Simulation summary

According to transition-state theory on r2SCAN+rVV10, tricarbonyl(trimethylenemethane)ruthenium adsorbed on Ru(0001), with a quarter layer of O in hcp hollows (2×2) (1.01 nm² cell) (remark: not checked against measurements) has an Arrhenius activation energy of molecular desorption at 250 °C of 3.36 eV, a log10 A (s⁻¹), molecular desorption, 250 °C of 20.7, a base-10 logarithm of the rate constant for desorption of the intact molecule in s⁻¹ at 150 °C of -19.3, a base-10 logarithm of the rate constant for desorption of the intact molecule in s⁻¹ at 250 °C of -11.6, a base-10 logarithm of the rate constant for desorption of the intact molecule in s⁻¹ at 350 °C of -6.4 and a base-10 logarithm of the rate constant for desorption of the intact molecule in s⁻¹ at 450 °C of -2.7.
At the RPBE//r2SCAN+rVV10 level, the ligand transfer F* + Si(CH3)4 → CH3* + SiF(CH3)3, which hands CH3 to a top Al atom (originally bonded to 2 O and 2 F) on amorphous Al2O3 film surface carrying 7.2 fluorine atoms per nm² (1.11 nm² cell) (remark: r2SCAN+rVV10 missed its lab check on barriers; a higher saddle may lie on the way; one patch of a glass that a learned potential made; the surface is metastable, as it has a lower form) shows an activation barrier relative to the adsorbed state of 1.32 eV, an ETS − E_separated reactants of 1.77 eV, an energy barrier of the back reaction from the adsorbed products of 1.11 eV and an overall energy barrier, desorption included (largest energy rise from any state to any later state) of 1.77 eV.
At the RPBE//rev-vdW-DF2 level, TaNI2* dissociation to TaNI* + I* over ε-TaN(10-11) with N termination (remark: an earlier saddle may be higher) shows an activation energy from the adsorbed reactant of 0.19 eV.
At the rev-vdW-DF2//r2SCAN+rVV10 level, the etch reaction Rh(s) + 3 HCOOH(g) → Rh(HCOO)3(g) + 1.5 H2(g) of crystalline Rh (space group Fm-3m) (remark: only r2SCAN+rVV10 has a lab check's verdict) shows a total reaction energy per atom removed of 2.25 eV.
According to r2SCAN ΔSCF on r2SCAN+rVV10 geometries, a C atom (in C4H8O; bonded to 2 H and 2 C; one of 2 alike) of reacted butanal (turned into C5H11O (with CH3 from the slab, on Si)) on α-cristobalite SiO2(101) surface with 2.4 OSi(CH3)3 and 2.4 OH groups per nm² (coverage 0.61 per nm²) (remark: its lab check passed, but had no case like this; one of several forms of this termination; other products may be lower) has a C 1s BE (vs. E_vac of the adsorbate-free surface, one-point calibration to experiment) of 289.67 eV.
According to r²SCAN, the Σ43 (335)[1-10] symmetric tilt grain boundary in rock-salt TiC (remark: not checked against measurements) has a grain boundary formation energy of 2.094 J m-2 and an excess volume divided by interface area, δV of 0.26 Å.
According to ωB97X-D3(BJ), gaseous Co(OC6H5)(CO)2 (remark: a ground state's spin is unsure) has an electric dipole moment of 3.71 D.
At the DLPNO-CCSD(T)/CBS//B3LYP-D4 plus ωB97M-V/SMD solvation level, the aqueous cleavage of the Si-C bond of Si(OH)3-C2H5 (a cluster model of a low-k film, as made or after a plasma) by water (3 further explicit waters, in pure water, dissociative path) (remark: this method missed its lab check) shows an activation free energy at 25 °C (largest rise from the reactants or any earlier minimum) of 217.8 kJ/mol and a log10 of the Eyring rate constant per bond (s⁻¹) in pure water at 25 °C of -25.4.
At the TASK level, missing O atom near the interface of amorphous HfO2 with amorphous Al2O3 (4.1 Å into the amorphous HfO2 from interface 2, at a site bonded to 3 Hf) (remark: one site in one model; shallow levels aren't counted; a lower structure may be missing) shows a stable defect charge at EF − EV = 0, with EV that of a-HfO2 of 2 e and an equilibrium charge state at EF = EC in a-HfO2 of 0.00 e.
According to r2SCAN ΔSCF on r2SCAN+rVV10 geometries, a C atom (bonded to 3 H and N; one of 8 alike) of intact adsorbed Hf(NMe2)4 on bare (110)-oriented molybdenum surface (coverage 0.89 per nm²) (remark: its lab check passed, but had no case like this; the hole is probably overscreened in this small cell; a charge-transfer final state, so the main line may lie higher) has a C 1s core-level binding energy relative to EF (calibrated against one experimental peak) of 286.59 eV.
According to r2SCAN+rVV10//rev-vdW-DF2, the reaction Ir(chd)* + O* → Ir* + cyclo[CH(O)CHCH2CH2CHCH]* on Ir(211) (chd: 1,3-cyclohexadiene) (remark: this method puts whole depositions too far uphill) has a ΔE of reaction with adsorbates at infinite separation of 1.50 eV.
At the r²SCAN level, Ge-site-doped SiGe (F-43m) with 2.2×10²⁰ Al atoms per cm³ (0.926% of that sublattice) (ordered alloy, periodic array of neutral dopants, at the undoped r2SCAN lattice) (remark: the same calculation in HSE06 missed its lab check) shows a SOC-induced change in optical effective mass (undoped host, rigid bands, same hole concentration) of 18 %.
According to rev-vdW-DF2, the reaction OH* → H* + O* on Mo/Si-terminated tetragonal MoSi2(110) has a dTS(O-H), breaking bond of 1.36 Å, an imaginary frequency of the transition state (magnitude, rigid slab) of 1402 cm^-1, a Q_ads^TS (Bader, net) of -1.26 e and a ZPE difference between transition state and initial state of -0.18 eV.
According to ωB97M-V//ωB97X-D3(BJ), gaseous TiF2(NMe2)2 (name: bis(dimethylamido)difluorotitanium) has a N(2p) character of the hole left by vertical ionisation of 65 %, a H(1s) character of the hole left by vertical ionisation of 16 %, a Ti(3d) character of the hole left by vertical ionisation of 10 % and an RMS radius of the vertically ionized orbital of 1.5 Å.
At the r2SCAN+rVV10 level, a tetragonal P4mm KNbO3(001) slab between two TiC(001) contacts held at the same potential (17 cation planes thick, ending in KO, rock-salt TiC strained to fit the film, abrupt single-domain model, at the interface that the polarization points toward) (remark: not checked against measurements; the electrode is strained by up to 8.1%) shows an interfacial K–C contact density (K in the film, C in the electrode) of 25.4 per nm², a min. contact length (film K to electrode C) of 3.30 Å and an average K(film)–C(electrode) contact distance of 3.30 Å.
At the RPBE//rev-vdW-DF2 level, *SiHN(C(CH3)(NCH3))(CH3) → *Me-amd + *SiH on CoSi(100) (Co/Si-term.) (Me-amd: N,N'-dimethylacetamidinate) (remark: not checked against measurements) shows a ΔE of reaction with adsorbates at infinite separation of -0.39 eV.